Computed values

monoclinic Cu2Ga2S3Se (C2, no. 5), C2 order with 42% unlike pairs by MS2 -> computed electronic band gap 0.9 eV; vs experiment: CuGaS1.5Se0.5 (alloy, I-42d): optical gap = 2.14 eV (absorption)
trigonal Ga2AlAs3 (P3m1, no. 156) by PBEsol -> computed electronic band gap 0.7 eV
δ-WN, -1.2% biaxial strain in the (0001) plane by PBE+SOC -> computed electronic band gap 0.0 eV
WSeTe (P-3m1) by r2SCAN -> computed electronic band gap 0.6 eV
tetragonal Ge2PbSiN4 (I-4, no. 82) by PBE -> computed electronic band gap 0.0 eV
orthorhombic Cd4PTe2Br (Pmm2, no. 25), +2.4% uniaxial strain along [100], other dimensions held by HSE03 -> computed electronic band gap 0.9 eV
LiInSeTe (I212121), -0.75% biaxial strain in the (001) plane by HSE06@PBE -> computed electronic band gap 2.1 eV
orthorhombic AlB3N4 (Amm2, no. 38) by rVV10 -> computed electronic band gap 2.4 eV